a monoclinic FePd₆Zn₅(100) slab (C2/m) (d_slab = 13.0 Å) was studied in HISS, where its work function equals 4.59 eV.